First-principles data

(110) surface of silicon with every outermost atom terminated by a single hydrogen atom, etch step (*Si)(*SiH)2SiH + Br(g) → (*Si)(*SiH)2Si• + HBr(g) (Br• taking H), 1.25 nm² surface cell by r2SCAN+rVV10 (remark: not checked against measurements) -> desorption energy E_des of the volatile product 0.31 eV
MgCl2(10-14) slab, ligand transfer Cl* + HI → I* + HCl, which hands I to a top Mg atom (originally bonded to 5 Cl), 1.56 nm² surface cell by RPBE//r2SCAN+rVV10 (remark: not checked against measurements; includes a rearrangement after desorption) -> desorption energy of the volatile product -0.42 eV
adsorbate-free NiO(100), etch step *OH + *OH → *O + H2O(g) (H2O forming from OH and a neighbouring OH; once the site has reacted with 2 HBr), 1.38 nm² surface cell by r2SCAN+rVV10 (remark: not checked against measurements; includes a rearrangement after desorption; no Hubbard U; other bonds change too) -> desorption energy of the volatile product -0.10 eV
TiN(111), with a full layer of NH in the places of the next N, reaction N-H* + Hf(NEtMe)4 → N-Hf(NEtMe)3* + HNEtMe (first ligand exchange), 0.93 nm² cell by rev-vdW-DF2//r2SCAN+rVV10 (remark: not checked against measurements; includes a rearrangement after desorption) -> desorption energy of the gas-phase product -0.68 eV
β-Si3N4(0001) with 6.0 NH2 and 6.0 NH per nm², etch step (*N)SiF3 + SF4(g) → *N(SF3) + SiF4(g) (SF4 breaking the last Si-N back bond; once the site has reacted with 2 HF; the site also has a dative bond), 1.50 nm² cell by rev-vdW-DF2//r2SCAN+rVV10 (remark: not checked against measurements; a better way to the gas may need less; other bonds change too; the reference surface relaxed to a lower form) -> desorption energy E_des of the volatile product 0.23 eV
α-cristobalite SiO2(101) with 4.9 single silanols per nm², reaction O-Sb(OEt)2* + Se(SiMe3)2 → O-Sb(OEt)(Se(SiMe3))* + SiMe3(OEt) (ligand swap with a co-reactant; following O-H* + Sb(OEt)3 → O-Sb(OEt)2* + EtOH; the grafted Sb is bonded to one O of the surface), 1.63 nm² cell by RPBE//r2SCAN+rVV10 (remark: not checked against measurements; includes a rearrangement after desorption) -> desorption energy of the gas-phase product -1.29 eV
(100) surface of Si0.5Ge0.5 in the 2×1 reconstruction with one F at each end of every dimer, etch step (*Si)SiF3 + *Ge-F → *Si-*Ge + SiF4(g), where the two that stay were already bonded before the step (SiF4 leaving, with a neighbour's F; once the site has reacted with 2 F2), cleaving the 2.33 Å bond of the Si initially bound to F (1.56, 1.58, 1.60 Å) and a second Si (2.33 Å), 1.22 nm² slab cell by RPBE//r2SCAN+rVV10 (remark: r2SCAN+rVV10 missed its lab check on desorption; includes a rearrangement after desorption; may include the relief of strain in an etched pit; one random arrangement of the alloy) -> desorption energy E_des of the volatile product -0.86 eV
Ge(100)(2×1) with two F atoms per dimer (one on each Ge), etch step (*Ge)GeF3 + HCl(g) → *GeH + GeClF3(g) (HCl breaking the last Ge-Ge back bond; once the site has reacted with 2 F2), 1.28 nm² surface cell by RPBE//r2SCAN+rVV10 (remark: not checked against measurements; a better way to the gas may need less; may include the relief of strain in an etched pit; other bonds change too) -> desorption energy E_des of the volatile product -0.28 eV